Simulation summary

crystal	space group	system	functional	remark	result	lab value
ZrTiSiGe	Pmm2	+3% uniaxial strain along [100], other dimensions held	DFT (PBEsol)	-	mean nearest-neighbour distance 2.723 Å; smallest first-neighbour distance of germanium 2.723 Å; longest Ge bond length in the first coordination shell 3.013 Å	-
PtAg₃	Pm3̄m, cubic	-	DFT (PBE)	-	average Fermi velocity 8.425 10⁵ m/s; Hill-averaged shear modulus GH 34.21 GPa; polycrystalline Young's modulus (Hill) 93.62 GPa; C11 138.4 GPa; C12 108.4 GPa; C44 58.86 GPa	-
GeSiBi₂Cl₂	Pmm2, orthorhombic	-	optB86b-vdW	-	calculated electronic band gap 0.00 eV	-
Si	P6₃/mmc, hexagonal	-	r2SCAN meta-GGA	doubtful	average Fermi velocity 15.14 10⁵ m/s	-
Sn₃C₂Ge	Cm, monoclinic	-	MACE-MPA-0 (machine-learned potential)	-	volume per atom 20.0 A^3/atom	-
L21 FeCo₂In	-	+3% equibiaxial strain in (001), other strain components zero	DFT (PBEsol)	doubtful	N(E) within ~0.2 eV of EF 0.412 states/eV per atom; spin polarisation in the vicinity of the Fermi level 3.83 %	-
MoSeTe	Amm2, orthorhombic	-	SevenNet-0 (machine-learned potential)	doubtful: it includes the strain energy of another functional's geometry	energy per atom referenced to the Pm atomic arrangement 10.68 meV/atom	-
ScLu₂AlO₆	P6̄m2, hexagonal	-	MACE-MPA-0+D3(BJ) (machine-learned potential)	-	Hill-averaged shear modulus GH 77.74 GPa; polycrystalline Young's modulus (Hill) 202.5 GPa; C11 261.7 GPa; C12 136.8 GPa; C13 126.0 GPa; C33 238.3 GPa	-
In₂PAs	Pm, monoclinic	56% unlike-species pairs, Pm ordering	PET-OMAD-S (machine-learned potential)	-	energy per atom referenced to the Pm-ordered phase with 44% unlike pairs -1.938 meV/atom	-
WNb	Pm3̄m, cubic	pressurized to 4 GPa	PET-MAD-S 1.6 (machine-learned potential)	without LO-TO splitting	maximum zone-center phonon frequency (no LO-TO splitting) 195 cm-1	-
dhcp Al	P63/mmc	started as P63/mmc	EAM (force field)	-	C44 18.96 GPa; Poisson's ratio (Voigt–Reuss–Hill average) 0.339; longitudinal wave speed cL in a polycrystal 6.292 km s⁻¹; polycrystalline shear wave velocity 3.106 km s⁻¹; θD^el 406.8 K	Al (Fm-3m): Poisson's ratio 0.346 (300 K), longitudinal speed of sound 6400 m/s, or 6.4 km/s (298 K), Debye temperature 398 K (calorimetric, fitted to heat capacity curve); Al (phase not stated): transverse speed of sound 3.04 km/s (rolled, isotropic)
LaOBiSe2	P4/nmm	on the lattice of LaOBiS2	PBE+D3(BJ)	-	calculated minimum direct energy gap 0.429 eV	-